At the r2SCAN level, CsSb2Sn3V3 [P3m1] shows a mean atomic volume of 28.1 A^3/atom.
According to r2SCAN, AlB4O6N [F-43m] has a theoretical density of 3.32 g/cm³, an energy above the convex hull of competing phases of 8 meV per atom and a crystal binding energy relative to isolated atoms of 6.75 eV/atom.